Calculated properties

crystal; case; theory; remark; ¹⁷O quadrupolar coupling constant C_Q [MHz]
InGaZnO4 (amorphous, quench rate = 3 K/ps); "O atom (bonded to 3 In; 2.77 Å from the defect) at an O vacancy holding one H (charge -1; as H on metal; the missing O was bonded to 2 In and 1 Ga; nearest metals Ga at 1.7 Å, In at 1.8 Å, In at 2.2 Å, Ga at 3.3 Å and Zn at 3.5 Å)"; HSE06 on r²SCAN geometries; "such values missed their lab check; a learned potential made the glass; it may ionize in a larger cell; metals trap two of the electrons, and in HSE06 such forms are almost never as stable as charge +1"; 4.83